DFT results

V2O3 [P-1, #2] by r²SCAN+U and HSE06 => high-frequency dielectric constant 5.52, ε_ion 9.57, RI 2.35, birefringence 0.141, reflectivity below the band gap 0.162, electronic polarisability 7.45 Å³ per formula unit
SnZnCa2O5 [Cmc21, #36] by HSE06 => high-frequency dielectric constant 3.63, RI 1.90, birefringence 0.069, reflectivity below the band gap 0.097, electronic polarisability 12.7 Å³ per formula unit
BaSrSn [Pnma] by HSE06+SOC => σ_a/τ (undoped, 300 K) 0.0047 ×10¹⁸ per Ω m s, σ_a/τ (undoped, 600 K) 0.31 ×10¹⁸ per Ω m s, σ_a/τ (undoped, 900 K) 1.5 ×10¹⁸ per Ω m s, b-axis electrical conductivity per relaxation time σ/τ of the undoped material at 300 K 0.0020 ×10¹⁸ per Ω m s, b-axis electrical conductivity per relaxation time σ/τ of the undoped material at 600 K 0.14 ×10¹⁸ per Ω m s, b-axis electrical conductivity per relaxation time σ/τ of the undoped material at 900 K 0.75 ×10¹⁸ per Ω m s
nitratine (NaNO3) by r2SCAN => static dielectric constant κ 5.3 [experiment: static permittivity = 5.2 (293 K)]
monoclinic NiNaO2 by r²SCAN+U => net magnetic moment μ 0.00 μB per atom
PtVO4 [I41md], at 600 K by r2SCAN => percentage ratio of third-order to harmonic forces under classical thermal sampling 17, four-phonon percentage of the total scattering rate of heat-carrying phonons 8, percentage contribution of tunneling to thermal conductivity 6
Bi2Ba3 [P-3m1, #164] by r²SCAN+rVV10 => highest lattice vibrational frequency 112 cm^-1, highest LO phonon frequency at Γ 112 cm^-1, average phonon frequency ⟨ω⟩ 67 cm^-1, Debye temperature θ_D from the average phonon frequency 129 K, width of the largest phonon bandgap 0 cm^-1, ZPVE 12.5 meV per atom
PtSnF6 [C2/m], at 300 K by r²SCAN+rVV10 => κ_L along a 1.3 W/(m K), LTC along the b-axis 3.6 W/(m K), LTC along the c-axis 2.9 W/(m K)
InLaTeO6 [P-31c, #163], for T = 600 K by r2SCAN => median free path of the heat carriers 15 nm, median group velocity of heat-carrying phonons 2.7 km/s, median lifetime of the phonons responsible for heat conduction 4.6 ps
Mo2Nd2O7 [I41/a, #88] by r²SCAN+U => vib. free energy (50 K) 61 meV per atom, vib. free energy (100 K) 59 meV per atom, vib. free energy (200 K) 49 meV per atom, vib. free energy (298 K) 31 meV per atom, vib. free energy (600 K) -60 meV per atom, vib. free energy (1000 K) -238 meV per atom
wurtzite MgSe [P63mc, #186], Mg 2p3/2 core level by HSE06 => binding energy relative to the valence band maximum 48.78 eV
AlGaSe3 [Cc, #9], for T = 300 K by r²SCAN+rVV10 => lattice thermal conductivity κ_L of an individual 100 nm crystallite along the a axis 3.4 W/(m K), lattice contribution to the thermal conductivity along b within one grain of size 100 nm 2.6 W/(m K), κ_L along c in a single 100 nm grain 4.0 W/(m K)